Computed values

ScCd2SbO6 (space group R3, rhombohedral) was studied in r²SCAN, where its second-order elastic constant C11 equals 316 GPa, its second-order elastic constant C12 equals 146 GPa, its second-order elastic constant C13 equals 110 GPa, its second-order elastic constant C33 equals 203 GPa, its second-order elastic constant C44 equals 82.2 GPa and its second-order elastic constant C14 equals -6.4 GPa.
BaMg2Au2 (space group I4/mmm) was studied in r²SCAN, where its second-order elastic constant C11 equals 69.5 GPa, its second-order elastic constant C12 equals 38.6 GPa, its second-order elastic constant C13 equals 38.5 GPa, its second-order elastic constant C33 equals 65.0 GPa, its second-order elastic constant C44 equals 22.7 GPa and its second-order elastic constant C66 equals 20.5 GPa.
PdAu3Al (space group C2/m) was studied in r²SCAN, where its second-order elastic constant C44 equals 25.0 GPa, its second-order elastic constant C55 equals 41.5 GPa, its second-order elastic constant C66 equals 42.6 GPa, its second-order elastic constant C15 equals 8.6 GPa, its second-order elastic constant C25 equals -6.0 GPa and its second-order elastic constant C35 equals 8.7 GPa.
BaSr2Cu2 (space group P4/mbm) was studied in r²SCAN, where its second-order elastic constant C11 equals 35.9 GPa, its second-order elastic constant C12 equals 14.8 GPa, its second-order elastic constant C13 equals 13.9 GPa, its second-order elastic constant C33 equals 35.6 GPa, its second-order elastic constant C44 equals 13.8 GPa and its second-order elastic constant C66 equals 11.7 GPa.
RuFeYGe2 (space group I-4m2, tetragonal) was studied in r²SCAN, where its second-order elastic constant C11 equals 200 GPa, its second-order elastic constant C12 equals 103 GPa, its second-order elastic constant C13 equals 99.3 GPa, its second-order elastic constant C33 equals 202 GPa, its second-order elastic constant C44 equals 62.2 GPa and its second-order elastic constant C66 equals 73.0 GPa.
Pd5FeTe (space group P4/mmm, tetragonal) was studied in r²SCAN, where its second-order elastic constant C11 equals 190 GPa, its second-order elastic constant C12 equals 113 GPa, its second-order elastic constant C13 equals 129 GPa, its second-order elastic constant C33 equals 190 GPa, its second-order elastic constant C44 equals 67.6 GPa and its second-order elastic constant C66 equals 60.7 GPa.
AgCu3 (space group P4/mmm, tetragonal) was studied in r²SCAN, where its second-order elastic constant C11 equals 194 GPa, its second-order elastic constant C12 equals 98.7 GPa, its second-order elastic constant C13 equals 135 GPa, its second-order elastic constant C33 equals 151 GPa, its second-order elastic constant C44 equals 75.3 GPa and its second-order elastic constant C66 equals 44.4 GPa.
Zn2Ag2TeO6 (space group C2/m, monoclinic) was studied in r²SCAN, where its second-order elastic constant C46 equals 0.3 GPa.